First-principles data

Compound, Case, Method, Remark, Result
"HfS2 under PtSSe (S-Pt-Se from the bottom), AbC CaB-stacked bilayer", "site letters run upward, cations lowercase and anions uppercase, layers constrained to equal in-plane lattice constants", r²SCAN+rVV10, not checked against measurements, energy relative to AbC AbC stacking 88.39 meV per unit cell; interlayer spacing between the facing atomic planes 3.629 Å; electrostatic potential step (vacuum above minus below) 784.5 mV
"bilayer ZnCl2 on PtS2 (CdI2-type, parallel, AbC BcA)", "site letters run upward, cations lowercase and anions uppercase, layers constrained to equal in-plane lattice constants", r²SCAN+rVV10, not checked against measurements, energy relative to AbC AbC stacking -2.38 meV per unit cell; interlayer spacing between the facing atomic planes 3.107 Å; electrostatic potential step (vacuum above minus below) 126.3 mV; interlayer breathing mode of rigid layers 33.1 cm-1; electron transfer from the lower layer to the upper -3.37 ×10¹² cm⁻²